Computed values

- KCl: r²SCAN density 1.99 g/cm3, ΔE vs. competing phases -341 meV per atom, cohesive energy E_c 3.31 eV atom⁻¹; vs measured: density 1.98 g/cm³ (sylvine), cohesive energy 155 kcal/mol, or 3.36 eV per atom
- magnesite (MgCO3) (R-3c): r²SCAN density 3.02 g/cm3, ΔE vs. competing phases -150 meV per atom, cohesive energy E_c 5.78 eV atom⁻¹; vs measured: density 3 g/cm³ (magnesite, specific gravity), cohesive energy 2725 kJ/mol, or 5.649 eV per atom (standard enthalpy of atomization)
- Sc2Pd5Al (Pbam): r²SCAN density 8.54 g/cm3, cohesive energy E_c 4.95 eV atom⁻¹, total DOS at the Fermi energy 0.694 per eV per atom
- hexagonal V₄GaC₃ (P6₃/mmc): r²SCAN density 6.22 g/cm3, ΔE vs. competing phases 0 meV per atom, cohesive energy E_c 6.15 eV atom⁻¹, total DOS at the Fermi energy 0.36 per eV per atom